Calculated properties

formula & symmetry & system & theory & remark & result \\
\hline
HfNbSi2Y2 & P-4m2, No. 115 & fixed Y2TaNbSi2 cell & PBEsol & - & resistivity at 300 K 71 μΩ cm \\
AgCuS4Tl2 & I-42m, No. 121 & - & SevenNet-l3i5 (machine-learned potential) & - & volume 25 Å³ per atom \\
Al3AuSr & I4mm, No. 107 & - & PET-OMAD-S (machine-learned potential) & - & lowest optical phonon at the zone centre (negative if imaginary) 92.64 cm⁻¹ \\
Ge3N4 & P31c, No. 159 & +3.6% (11-20) biaxial strain & r2SCAN & - & calculated band gap 2.3 eV \\
Mg2Ge4Te2SSe3 & Cm & - & r2SCAN & doubtful & hole mass (harmonic mean over directions) 1.004 m_e \\
O6SbScSr2 & C2/m, No. 12 & - & LDA & - & calculated band gap 3.8 eV \\
HfAl7 & Fm-3m & - & PET-OMat-S (machine-learned potential) & - & shear modulus (Hill average) 42.80 GPa; Young's modulus (Hill average) 112.3 GPa; elastic constant C11 143.2 GPa; elastic constant C12 78.07 GPa; elastic constant C44 51.38 GPa; Poisson's ratio (Hill average) 0.312 \\
CdO2Pb & Pnma, No. 62 & under 8 GPa & HSE06 & - & calculated band gap 2.1 eV \\
As2CaCu2La & P-3m1, No. 164 & - & PBEsol & - & lowest optical phonon at the zone centre (negative if imaginary) 91.19 cm⁻¹; resistivity from phonons at 300 K (in the basal plane) 36.96 μΩ cm; resistivity from phonons at 300 K (along c) 153.9 μΩ cm; electron-phonon coupling constant λ 0.296; electrons' mean free path at 300 K 5.794 nm \\
F6MoV & R-3, No. 148 & [11-20] axis strained uniaxially by +2.25% & PBEsol & - & largest spin moment on one atom 1.853 μB; energy relative to the unstrained cell 0.637 meV/atom; uniaxial stress, positive in tension 0.682 GPa \\
SrNiIn3 & Fmm2 & - & r2SCAN & doubtful & density of states within about 0.4 eV of the Fermi level 0.503 states/eV per atom \\
BaMgSrTe3 & Cmcm, No. 63 & fixed BaCaMgTe3 cell & PBEsol & - & lowest optical phonon at the zone centre (negative if imaginary) 18.45 cm⁻¹; mean electronic relative permittivity 6.980; long-wavelength refractive index (mean over directions) 2.642 \\
ordered Ta0.5Nb0.5VO5 & Amm2, No. 38 & - & PBEsol+U & - & mean electron mass 1.11 electron masses \\
TiPt2Se4Te2 & P-3m1 & -1% uniaxial strain along [11-20] & PBEsol & - & net moment 0.0 μB per atom \\
L12 CdPt3 & - & -1.6% (001) biaxial strain & r2SCAN & - & volume 16 Å³ per atom \\
HS2Y & Pmn21, No. 31 & - & rVV10 & - & mean electron mass 1.35 electron masses \\